DFT results

Crystal  Symmetry  System  Theory  Remark  Result
clean (100) surface of TiN  -  surface Ti atom (bonded to 5 N, and to S of the adsorbate; 0.1 Å below the adsorbate-free surface's top heavy atom) beside intact adsorbed PhSH, coverage = 0.86/nm2  r²SCAN on r²SCAN+rVV10 geometries  -  net Bader charge of the titanium atom in the ground state 1.81 e; Bader charge on Ti in the core-hole state, including the charge of the hole 1.44 e
rutile TiO2  P4_2/mnm, No. 136  Ga replacing Ti, charge -1, atom: Ti with 6 O at 1.90 to 2.05 Å, 3.5 Å from the defect  r²SCAN  -  net Bader charge on Ti in the ground state 2.34 e; Δq_Bader(Ti) relative to the pristine bulk -0.01 e
clean C54-TiSi2(001)  -  surface Ti atom (bonded to H and 8 Si; level with the adsorbate-free surface's top heavy atom) beside intact adsorbed trisilylamine, coverage = 0.64/nm2  r²SCAN on r²SCAN+rVV10 geometries  the thin slab distorts; the surface is metastable, as it has a lower form; at best metastable, as a reacted form is lower; a bond of the surface opens  net Bader charge of the titanium atom in the ground state 1.23 e; Bader charge on Ti in the core-hole state, including the charge of the hole 0.83 e